First-principles data

LiYCdAs2 (lithium yttrium cadmium arsenide) (space group P3m1) by DFT (r2SCAN) → magnetic moment per atom 0.0 μ_B/atom
La2ZnAlI (lanthanum zinc aluminum iodide) (space group P63mc) by DFT-PBE → magnetic moment per atom 0.0 μ_B/atom
AgSbTeO6 (space group P312) by DFT (r2SCAN) → magnetic moment per atom 0.0 μ_B/atom
SmAl2Ge2 (samarium aluminum germanide) (space group P-3m1) by DFT (r2SCAN) (remark: 4f moments left out) → magnetic moment per atom 0.0 μ_B/atom
BNaSe2 (space group C2/m) by DFT (r2SCAN) → magnetic moment per atom 0.0 μ_B/atom
NiVF6 (nickel vanadium fluoride) (space group R-3) by r2SCAN+U → magnetic moment per atom 0.0 μ_B/atom
Li4VF7 (space group F-43m) by r2SCAN+U (remark: the magnetic order is undecided) → magnetic moment per atom 0.2 μ_B/atom
Li4TiO4 (lithium titanium oxide) (space group P-421c) by DFT (r2SCAN) → magnetic moment per atom 0.0 μ_B/atom
CuBe4Al (space group R-3m) by DFT (r2SCAN) → magnetic moment per atom 0.0 μ_B/atom
CdB2O4 (space group C2) by DFT (r2SCAN) → magnetic moment per atom 0.0 μ_B/atom
Lu-Sc-Pt-In compound LuScPt2In (space group Imm2) by DFT (r2SCAN) → magnetic moment per atom 0.0 μ_B/atom
CsO6SbTe (space group P312) by DFT (r2SCAN) → magnetic moment per atom 0.0 μ_B/atom
MnCrO4 (manganese chromium oxide) (space group I-4) by r2SCAN+U → magnetic moment per atom 0.0 μ_B/atom [expt.: Mn0.5Cr0.5O2 (alloy, orthorhombically distorted rutile, CaCl2 type, Pnnm): saturation moment per atom 0.107 μB]
Sc-Pt compound ScPt (space group Pnma) by DFT (r2SCAN) → magnetic moment per atom 0.0 μ_B/atom
Ac2MgO4 (actinium magnesium oxide) (space group I4/mmm) by r2SCAN+U+rVV10 → magnetic moment per atom 0.0 μ_B/atom
GaTiF6 (gallium titanium fluoride) (space group R-3) by DFT (r2SCAN) (remark: the magnetic order is undecided) → magnetic moment per atom 0.1 μ_B/atom
BaSr4O5 (space group I4/mmm) by r2SCAN+rVV10 → magnetic moment per atom 0.0 μ_B/atom
SrAgP (space group P63/mmc) by hybrid DFT (HSE06) → magnetic moment per atom 0.0 μ_B/atom
hexagonal Cl3Gd by DFT-PBE → magnetic moment per atom 0.0 μ_B/atom [expt.: saturation moment per atom 1.75 μB]
F6NaP (space group P63/m) by DFT (r2SCAN) → magnetic moment per atom 0.0 μ_B/atom
AgNiF4 (silver nickel fluoride) (space group C2/m) by r2SCAN+U → magnetic moment per atom 0.2 μ_B/atom
NaMn2F6 (space group P1) by r2SCAN+U (remark: the magnetic order is undecided) → magnetic moment per atom 1.0 μ_B/atom
AgFe3O6 (silver iron oxide) (space group P-31m) by r2SCAN+U → magnetic moment per atom 0.3 μ_B/atom
Y2CoRu3Si4 (yttrium cobalt ruthenium silicide) (space group P-4m2) by DFT (r2SCAN) → magnetic moment per atom 0.0 μ_B/atom
La2MnPdO6 (space group P21/c) by r2SCAN+U → magnetic moment per atom 0.0 μ_B/atom
Ni-Pd-Pt compound Ni4PdPt (space group P4/mmm) by DFT (r2SCAN) → magnetic moment per atom 0.7 μ_B/atom
CsGaI4 (cesium gallium iodide) (space group P42/nmc) by rev-vdW-DF2 → magnetic moment per atom 0.0 μ_B/atom
Cs3NbO2(O2)2 (space group P2) by DFT (r2SCAN) → magnetic moment per atom 0.0 μ_B/atom
Ba-Ni-In compound BaNiIn2 (space group Cmcm) by DFT (r2SCAN) → magnetic moment per atom 0.0 μ_B/atom
BeO4S (space group I-43d) by DFT (r2SCAN) → magnetic moment per atom 0.0 μ_B/atom
Ca2IP (space group R-3m) by hybrid DFT (HSE06) → magnetic moment per atom 0.0 μ_B/atom
Li2V3F8 (lithium vanadium fluoride) (space group F222) by r2SCAN+rVV10 → magnetic moment per atom 0.0 μ_B/atom